1. N-site Mo substitutional in a freestanding hexagonal BN sheet: HSE06 (remark: such sites, shapes and spins missed their lab check) distance from the Mo atom to its nearest neighbour, B (charge +1) 1.97 Å, Bader charge of the Mo atom (charge +1) 0.42 e, net spin moment (charge 0) 3 μB, distance from the Mo atom to its nearest neighbour, B (charge 0) 2.13 Å, Bader charge of the Mo atom (charge 0) 0.28 e, net spin moment (charge -1) 2 μB